Crystal	Space group	System	Theory	Remark	Defect formation energy [eV]
Ta2Mo2SSe7	P3m1	neutral Mo vacancy (site 1 of 2), 36-atom cell, from the pure elements	rVV10	doubtful: it includes the strain energy of another functional's geometry	4.73
As1 P1 Sn1 Zn1	Cc	neutral antisite P on the Sn sublattice, 32-atom supercell, elemental reference states	r²SCAN	doubtful	1.58
ordered Si$_{0.5}$Ge$_{2.5}$N$_4$	Pm	neutral Ge vacancy defect (site 4 of 5), 28-atom supercell, elemental reference states	GGA-PBEsol	-	9.56
Si3Ge3N8	R3	neutral Ge-on-Si antisite, 28-atom cell, from the pure elements	DFT-LDA	doubtful: it includes the strain energy of another functional's geometry	2.59
C1 Nb2 O2 Se1	P2$_1$	neutral Nb vacancy defect (next to 1 C and 3 O), 24-atom supercell, elemental reference states	r²SCAN+rVV10	doubtful: it includes the strain energy of another functional's geometry	5.06
ordered Si$_{0.5}$Ge$_{0.25}$Sn$_{0.25}$	Pmm2	neutral Sn vacancy defect, in-plane biaxial strain of +2%, (001)-oriented ({001} in the tetragonal setting), supercell size 32 atoms, elemental reference states	GGA-PBE	doubtful: it includes the strain energy of another functional's geometry	1.89
hafnon (HfSiO$_4$)	-	neutral Si vacancy defect, 36-atom supercell, elemental reference states	PET-OMat-S (machine-learned potential)	-	14.59
VCoNiSi3	R3m	neutral Co-on-Si antisite (next to 3 Co and 1 Ni), 24-atom cell, from the pure elements	PET-OMat-S (machine-learned potential)	-	1.81
GeBiSbTe4	R3m	neutral Ge interstitial, 28-atom cell, from the pure elements	rev-vdW-DF2	-	1.73
Ge1 Si11	Cm	neutral Si vacancy defect (site 11 of 11), Ge-rich environment, 36 atoms per supercell	r²SCAN	doubtful	3.65
Ga4AlN4P	R3m	neutral N vacancy (site 2 of 4), 30-atom cell, from the pure elements	PET-OMat-S (machine-learned potential)	-	2.97
C1 Ge3 Si4	P-43m	neutral antisite C on the Ge sublattice, 32-atom supercell, elemental reference states	PET-OMAD-S (machine-learned potential)	-	0.83
Fe1 Ge1 Sc1	P31m	neutral Ge vacancy defect (next to 3 Fe and 6 Sc), 27-atom supercell, elemental reference states	GGA-PBE	-	3.11
Co1 Ni2 Si2 Ti1	Pmc2$_1$	neutral Si vacancy defect (next to 1 Co, 4 Ni and 4 Ti), 24-atom supercell, elemental reference states	PET-OMat-S (machine-learned potential)	-	2.19
ordered Ga$_{0.5}$In$_{0.5}$Sb	P3m1	neutral In vacancy defect, 36-atom supercell, elemental reference states	GGA-PBE	-	1.84
ordered ZnS$_{0.5}$Se$_{0.5}$	P3m1	neutral Zn vacancy defect (next to 1 S and 3 Se), 36-atom supercell, elemental reference states	MACE-MPA-0 (machine-learned potential)	-	2.73
Si2CGe	Pmc21	neutral Ge-on-Si antisite (site 1 of 2), 32-atom cell, from the pure elements	PBE+D3(BJ)	doubtful: it includes the strain energy of another functional's geometry	0.60
Al1 O4 P1	I-4	neutral antisite Al on the P sublattice, -1% biaxial (001) strain, 30-atom supercell, elemental reference states	MACE-MPA-0 (machine-learned potential)	-	4.39
phoenicochroite (CrPb$_2$O$_5$)	-	neutral Pb vacancy defect (3-fold site), 32-atom supercell, elemental reference states	DFT-LDA	doubtful: it includes the strain energy of another functional's geometry	4.02
ordered Ga$_{0.25}$Al$_{0.75}$N	P-43m	neutral interstitial H atom, 32-atom supercell, elemental reference states	DFT-LDA	-	2.94
Mo1 Si2 Ti1	Pmn2$_1$	neutral antisite Si on the Ti sublattice, 32-atom supercell, elemental reference states	PET-OMAD-S (machine-learned potential)	-	3.66
ordered Sn$_{0.125}$Ge$_{0.125}$Si$_{0.75}$	P-42m	neutral antisite Sn on the Si sublattice (next to 1 Ge, 2 Si and 1 Sn), 32-atom supercell, elemental reference states	GGA-PBE	-	0.38
C11b NbSi$_2$	-	neutral antisite Si on the Nb sublattice, Si-rich environment, 27 atoms per supercell	PET-OMAD-S (machine-learned potential)	-	1.71
WMoS2Se2	P-6m2	neutral Mo-on-S antisite, 24-atom cell, from the pure elements	rev-vdW-DF2	-	5.44